According to r²SCAN with HSE06 band edges, a film of TaSi$_{2}$ on Si(001) has an electron barrier of 0.571 eV and a hole barrier of 0.548 eV. Measurements on TaSi2 on Si find a Schottky barrier for electrons of 600 meV (n-type Si) and a Schottky barrier for holes of 0.52 eV (p-type).

At the r²SCAN+rVV10 level, Im-3m Nb(110) on P42/mnm Bi2MgO6(100) shows a shortest distance across of 2.05 Å and an interface dipole of -2.17 eV.

According to HSE06 + spin-orbit coupling, MgSe/ZnSe on Zn0.5Mg0.5Se(001) has an electron barrier from the first layer into the second of -0.457 eV, a hole barrier from the first layer into the second of -0.939 eV, a calculated first layer's gap of 3.54 eV and a calculated second layer's gap of 2.15 eV.

According to r²SCAN+rVV10, Mo$_{2}$N(100) (I4$_{1}$/amd) on top of AlAs(110) (F$\bar{4}$3m) has a shortest distance across of 1.89 Å and an interface dipole of -0.730 eV.

According to r²SCAN+rVV10 with HSE06 band edges, a film of RbPrSe$_{2}$(10$\bar{1}$4) (R$\bar{3}$m) on Cu$_{2}$O(110) (Pn$\bar{3}$m) (remark: 4f levels left out) has a valence offset (film less substrate) of -0.0128 eV and a conduction offset (film less substrate) of 0.550 eV.

At the HSE level, Ga$_{3}$AlP$_{4}$ in I$\bar{4}$2m, tetragonal shows a calculated band gap of 2.3 eV.

According to r²SCAN+rVV10, Li(100) (Im$\bar{3}$m) on top of Au(111) (Fm$\bar{3}$m) has a work of separation of 2.19 J/m², a shortest distance across of 2.50 Å and a contact potential of -2.22 eV.

According to r²SCAN+rVV10 with HSE06 band edges, a film of SrCuAs(11$\bar{2}$0) (P6$_{3}$/mmc) on Sr$_{4}$As$_{2}$O(101) (I4/mmm) has a valence offset (film less substrate) of 0.674 eV and a conduction offset (film less substrate) of -0.550 eV.

According to r²SCAN, a CaEuAgSi$_{3}$(111) slab in Fmmm, orthorhombic has a work function of 3.5 eV.

According to r²SCAN+rVV10, P63/mmc Os(10-11) on F-43m GaP(110) (remark: this method failed a lab check: work of separation) has a work of separation of 3.98 J/m².

According to r²SCAN+rVV10, ZrN(100) (Fm$\bar{3}$m) on top of TiSi$_{2}$(010) (Cmcm) has a shortest distance across of 2.83 Å.

At the r²SCAN+rVV10 level, ScAs(100) (Fm$\bar{3}$m) on top of C(0001) (P6$_{3}$/mmc) shows a work of separation of 0.331 J/m², a shortest distance across of 3.67 Å and a contact potential of -0.0157 eV.

According to r²SCAN+rVV10 with HSE06 band edges, MgO(100) (Fm$\bar{3}$m) covered by NiMnSb(100) (F$\bar{4}$3m) (remark: this method failed a lab check: a barrier's change between two metals on one substrate) has an electron barrier of 3.06 eV and a hole barrier of 3.63 eV.

At the r²SCAN+rVV10 level, Sr$_{2}$Si(100) (Pnma) on top of MgSb$_{2}$O$_{6}$(101) (P4$_{2}$/mnm) shows a work of separation of 2.69 J/m², a shortest distance across of 2.37 Å and an interface dipole of -2.99 eV.

According to HSE06 + spin-orbit coupling, the junction between In$_{0.25}$Al$_{0.1875}$Ga$_{0.5625}$As and Al$_{0.625}$Ga$_{0.375}$As$_{0.875}$Sb$_{0.125}$ grown on GaAs(001) has an electron barrier from the first layer into the second of 0.301 eV, a hole barrier from the first layer into the second of 0.0473 eV, a calculated first layer's gap of 1.26 eV and a calculated second layer's gap of 1.61 eV.

According to r²SCAN+rVV10 with HSE06 band edges, a film of Nd$_{2}$O$_{2}$Te(101) (I4/mmm) on MoTe$_{2}$(0001) (P6$_{3}$/mmc) (remark: 4f levels left out) has a valence offset (film less substrate) of 0.983 eV and a conduction offset (film less substrate) of 1.95 eV.

According to r²SCAN+rVV10, P-4m2 Si3Ge(112) [diamond structure (110)] on Fm-3m Na2O(110) has a work of separation of 2.04 J/m², a shortest distance across of 1.73 Å and an interface dipole of 3.82 eV.

According to r²SCAN+rVV10, Ag(100) (Fm$\bar{3}$m) on top of PbTe(100) (Fm$\bar{3}$m) has a shortest distance across of 2.87 Å and an interface dipole of 0.336 eV.

According to r²SCAN+rVV10, Sr$_{3}$P$_{4}$(010) (Fdd2) on top of GaP(110) (F$\bar{4}$3m) has a work of separation of 1.02 J/m², a shortest distance across of 2.41 Å and an interface dipole of -1.39 eV.

According to r²SCAN+rVV10, Fm-3m Cs2ZrCl6(100) on I-4 Cu2ZnSnS4(100), fit 2 has a work of separation of 0.117 J/m².

According to r²SCAN, Sb$_{3}$Al/a-ZrO$_{2}$ (remark: a learned potential made the glass) has a work function of the parted electrode of 4.36 eV and a unrelaxed work of separation of 1.45 J/m².

According to r²SCAN+rVV10, Cmc21 ZrGeTe4(010) on Pnma CaTiO3(001) has a work of separation of 0.324 J/m², a shortest distance across of 3.05 Å and an interface dipole of -0.182 eV.

According to r²SCAN+rVV10, Co$_{2}$MnSi(110) (Fm$\bar{3}$m) on top of Pb$_{2}$O$_{3}$(100) (P2$_{1}$/c) has a shortest distance across of 1.89 Å and an interface dipole of -0.263 eV.

At the r²SCAN+rVV10 level, Fm-3m Ag(100) on Pm-3m K3OI(100) shows a shortest distance across of 2.28 Å and an interface dipole of 2.71 eV.

According to r²SCAN+rVV10, BaAu$_{2}$P$_{4}$(001) (Fddd) on top of CdSe(10$\bar{1}$0) (P6$_{3}$mc) has a shortest distance across of 2.31 Å.

At the r²SCAN level, AuPt on amorphous HfSiO4 (remark: a learned potential made the glass; this method failed a lab check: effective work function on HfO₂) shows an effective work function of 5.34 eV.

According to r²SCAN+rVV10 with HSE06 band edges, Si$_{2}$N$_{2}$O(110) (Cmc2$_{1}$) covered by Mo$_{2}$GaC(0001) (P6$_{3}$/mmc) (remark: this method failed a lab check: a barrier's change between two metals on one substrate) has an electron barrier of 3.75 eV and a hole barrier of 2.90 eV.

At the r²SCAN level, rock salt LaN shows an energy of formation of -1.5 eV/atom. Experiment gives LaN (Fm-3m) a formation enthalpy of -1.562 eV/atom (298 K).

According to r²SCAN+rVV10, C2/m NbTe2(20-1) on Fm-3m Cu(110), fit 2 has a work of separation of 1.29 J/m², a shortest distance across of 2.48 Å and a contact potential of 0.412 eV.

According to r²SCAN+rVV10 with HSE06 band edges, Fm-3m YN(100) on I-42d SiO2(001) has a valence offset (film less substrate) of 3.35 eV and a conduction offset (film less substrate) of -3.42 eV.

At the r²SCAN+rVV10 with HSE06 band edges level, a film of ScAlN$_{2}$(010) (Pmc2$_{1}$) [wurtzite (10-10)] on GaN(100) (F$\bar{4}$3m) shows a valence offset (film less substrate) of 0.240 eV and a conduction offset (film less substrate) of 1.45 eV.

At the HSE06 + spin-orbit coupling level, the junction between In$_{0.3125}$Ga$_{0.6875}$As and In$_{0.125}$Ga$_{0.875}$As grown on GaAs(001) shows an electron barrier from the first layer into the second of 0.140 eV, a hole barrier from the first layer into the second of 0.0709 eV, a calculated first layer's gap of 0.878 eV and a calculated second layer's gap of 1.09 eV.